Simulation summary

Q: What does r²SCAN give for Y4N2S2Se (C2/m, monoclinic)?
A: The calculated smallest direct gap is 1.793 eV.

Task: estimate the HSE result for In3Hg2Na3Te8 (P-4, tetragonal).
Answer: calculated smallest direct gap 1.255 eV and hole mass (harmonic mean over directions) 0.360 m_e